DFT (PBE) predicts that SiGe3O8 [Immm, #71] (remark: doubtful: it includes the strain energy of another functional's geometry) has an energy of mixing from GeO2 and SiO2 in the P42/mnm structure of 16.52 meV/atom.